Formula & System & Functional & Remark & Co-adsorption energy of both molecules before reaction (negative if bound) [eV] & Reaction energy (from the separated reactants to the separated products) [eV] & Reaction energy (from the separated reactants to the separated products, at the best site found) [eV] & Reaction energy (from the separated reactants to the adsorbed products, before desorption) [eV] & Desorption energy of both gaseous products [eV] \\
\hline
SiO$_2$(101) surface (α-cristobalite) bearing 4.9 OH/nm² as single silanols & reaction O-SiH2(NHtBu)* + H2O + H2O → O-SiH2(OH)* + tBuNH2 + H2O (co-reactant's ligand exchange; following O-H* + SiH2(NHtBu)2 → O-SiH2(NHtBu)* + tBuNH2; the grafted Si is bonded to one O of the surface), 1.63 nm² slab cell & rev-vdW-DF2//r2SCAN+rVV10 & not checked against measurements & -1.16 & -0.09 & -0.31 & -1.19 & 1.10 \\